First-principles data

Within GGA-PBEsol, orthorhombic aluminum orthoniobate (AlNbO$_{4}$) (space group P2$_{1}$2$_{1}$2, orthorhombic) is found to have a static dielectric constant of 47.4. When AlNbO4 (C2/m) is measured, the static permittivity is 12 (ceramic, at microwave frequency).
Within GGA-PBEsol, cubic NaBa$_{2}$O$_{6}$I (space group Fm-3m, cubic) is found to have a static dielectric constant of 14.4.